Crystal; Method; Remark; Energy of adsorption from the free atom (negative for stable adsorption) [eV]
single Rh atom adsorbed on Mo(110) precovered with a (2×1) half monolayer of O in threefold hollows; rev-vdW-DF2; "the same calculation in r2SCAN+rVV10 missed its lab check on metal adatoms; the adatom is metastable, as it's lower once it enters or rearranges the surface"; -5.139
Ru adatom on a pseudomorphic monolayer of Cu on Ru(0001); r2SCAN+rVV10; "this method missed its lab check on metal adatoms; the adatom is metastable, as it's lower once it enters or rearranges the surface; it's partly embedded in the top layer; the added element's arrangement is assumed"; -4.146
single ruthenium atom on the (111) face of copper; DFT (PBEsol); the same calculation in r2SCAN+rVV10 missed its lab check on metal adatoms; -3.868
single W adatom on W(110) under 3% biaxial tensile strain; DFT (PBEsol); the same calculation in r2SCAN+rVV10 missed its lab check on metal adatoms; -7.901